Within r2SCAN+rVV10, Cu3 Ge2 Rh4 (No. 164) is found to have a density of states within about 0.2 eV of the Fermi level of 0.671 states/eV per atom.

Within r2SCAN, ordered InP0.75As0.25 (No. 156) is found to have a lattice constant a of 4.204 Å, a lattice constant c of 13.81 Å, a density of 4.928 g/cm³ and a mean distance to the nearest neighbour of 2.571 Å.

BeCd3Se4 (P-43m) was studied in r2SCAN+D4, where its mean electronic relative permittivity equals 6.317, its long-wavelength refractive index (mean over directions) equals 2.513 and its birefringence (extraordinary less ordinary index) equals 0.000.

manganese gallium nitride (No. 221) was studied in r2SCAN+rVV10, where its density of states within about 0.2 eV of the Fermi level equals 0.668 states/eV per atom, its spin polarisation near the Fermi level equals -26.90 % and its largest spin moment on one atom equals 3.122 μB. In experiments on it, the ordered moment is 2.34 μB (cubic, for Mn, 4.2 K).

AsSBr (P21/m) was studied in PBEsol+D3 (remark: without LO-TO splitting), where its top optical phonon equals 324 cm⁻¹.

S3 Se7 Sn1 W4 (No. 156) was studied in GFN1-xTB (tight binding), where its elastic constant C33 equals 111.1 GPa, its elastic constant C44 equals 16.85 GPa and its Poisson's ratio (Hill average) equals 0.295.

Bi3 O2 S3 (No. 139) (ε_[100] = +3%, uniaxial) was studied in rVV10 (remark: without LO-TO splitting), where its top optical phonon equals 487 cm⁻¹.

Within HSE06, Ba1 Cs2 O4 Pt1 (No. 119) is found to have a lowest optical phonon at the zone centre (negative if imaginary) of -108.1 cm⁻¹.